formula & system & functional & remark & result \\
\hline
clean InP(110) & surface In atom (bonded to 3 P, and to O of the adsorbate; 2.6 Å below the adsorbate-free surface's top heavy atom) beside reacted RuO4 (split into O3Ru (on In and P) and O (on In and P)), coverage 0.68 per nm² & HSE06 ΔSCF on r2SCAN+rVV10 geometries & its lab check passed, but had no case like this; other products may be lower & core-level In 3d5/2 binding-energy shift (relative to the substrate's own line) 0.25 eV \\
surface-hydroxylated bixbyite-structured In$_{2}$O$_{3}$(111) bearing 3.4 bridge-bonded OH per nm² & surface In atom (bonded to 5 O; 1.3 Å below the adsorbate-free surface's top heavy atom) beside reacted SiMe3Cl (split into C3H9Si (on O) and Cl (on In)), coverage 0.56 per nm² & HSE06 ΔSCF on r2SCAN+rVV10 geometries & its lab check passed, but had no case like this; other products may be lower & core-level In 3d5/2 binding-energy shift (relative to the substrate's own line) 0.27 eV \\
bare CoSi$_{2}$(111) slab whose topmost trilayer is Si–Co–Si & In atom (in CH3In; bonded to C, and to 3 Si and 3 Co of the surface) of reacted InMe3 (split into CH3In (on Co and Si), CH3 (on Co and Si) and CH3 (on Si)), coverage 0.91 per nm² & r2SCAN ΔSCF on r2SCAN+rVV10 geometries & not checked against measurements; other products may be lower & core-level In 3d5/2 binding-energy shift (relative to In bonded to 3 C in gaseous InMe3, after adding the adsorbate-free surface's work function) -1.28 eV; initial-state part of the In 3d5/2 shift (relative to In bonded to 3 C in gaseous InMe3, after adding the adsorbate-free surface's work function) 1.70 eV; final-state (screening) part of the In 3d5/2 shift (relative to In bonded to 3 C in gaseous InMe3, after adding the adsorbate-free surface's work function) -2.98 eV \\
clean InAs(110) & surface In atom (bonded to 3 As, and to N of the adsorbate; 0.2 Å below the adsorbate-free surface's top heavy atom) beside the adsorbed product of the step Hf(NMe2)4 → Hf(NMe2)3* + NMe2*, coverage 0.64 per nm² & r2SCAN ΔSCF on r2SCAN+rVV10 geometries & its lab check passed, but had no case like this; the product may have lower forms & core-level In 3d5/2 binding-energy shift (relative to the substrate's own line) -0.36 eV; initial-state part of the In 3d5/2 shift (relative to the substrate's own line) -0.60 eV; final-state (screening) part of the In 3d5/2 shift (relative to the substrate's own line) 0.24 eV \\